Calculated properties

formula; system; theory; remark; result
α-cristobalite SiO2(101) with OSiMe3 and OH coverages of 2.4 and 2.4 nm⁻²; "C atom (in a molecule with no bond to the surface; bonded to 3 H and O; C-O 1.41 Å) of intact adsorbed Hf(OMe)4, θ = 0.61 nm⁻²"; r2SCAN ΔSCF on r2SCAN+rVV10 geometries; "its lab check passed, but had no case like this; one of several forms of this termination"; BE(C 1s) relative to E_vac of the surface prior to adsorption (single-line experimental calibration) 290.60 eV
clean (0001) surface of ruthenium; "C atom (in C14H18Ru; bonded to H and 2 C, and to Ru of the surface; C-C 1.43 to 1.47 Å, C-surface Ru 2.19 Å) of reacted Ru(EtCp)2 (rearranged), θ = 0.99 nm⁻²"; RPBE ΔSCF on r2SCAN+rVV10 geometries; "its lab check passed, but had no case like this; other products may be lower"; BE(C 1s) relative to the Fermi edge with single-line experimental calibration 283.73 eV
hydroxylated monoclinic HfO2(-111), with 2.3 terminal OH and 2.3 bridging OH per nm²; "C atom (in C10H24N3W; bonded to 3 H and C; 2.3 Å above the adsorbate-free surface's top heavy atom; one of 3 alike) of the adsorbed product of the step O-H* + W(NtBu)2(NMe2)2 → O-W(NtBu)2(NMe2)* + HNMe2, coverage 0.76 per nm²"; HSE06 ΔSCF on r2SCAN+rVV10 geometries; "its lab check passed, but had no case like this; the product may have lower forms"; BE(C 1s) relative to E_vac of the surface prior to adsorption (single-line experimental calibration) 289.34 eV
bare m-ZrO2(-111) surface; "C atom (in C2H6N; bonded to 3 H and N; C-N 1.44 Å; one of 3 alike) of the adsorbed product of the step Hf(NMe2)3* → Hf(NMe2)2* + NMe2* (earlier: Hf(NMe2)4 dissociates at its bond to NMe2), θ = 0.75 nm⁻²"; PBEsol ΔSCF on r2SCAN+rVV10 geometries; "its lab check passed, but had no case like this; the product may have lower forms"; BE(C 1s) relative to E_vac of the surface prior to adsorption (single-line experimental calibration) 290.21 eV